- Bi2SbAs3 (Cm): rev-vdW-DF2 (remark: doubtful: it includes the strain energy of another functional's geometry) energy of mixing from SbAs and BiAs in the C2/m structure 2.169 meV/atom